Calculated properties

B3N2P in I-4m2, no. 119 was studied in GAM, where its bulk modulus K equals 253 GPa.
Within HSE06, ordered YTe0.5S0.5 in P6_3/mmc, no. 194 is found to have a bulk modulus K of 81 GPa.
Within PBEsol, CoAl5 in I4/mcm is found to have a bulk modulus K of 108 GPa.
Within HSE06, RbKLiP in P63mc is found to have a bulk modulus K of 9 GPa.